Simulation summary

1. Cd1 Mg1 S1 Se1 in R3m, No. 160, under biaxial strain of -0.75% in the (0001) plane: r²SCAN lowest ω_opt(Γ) (< 0 if imaginary) 30.11 1/cm, average ε∞ 4.914, polarization-averaged long-wavelength refractive index 2.217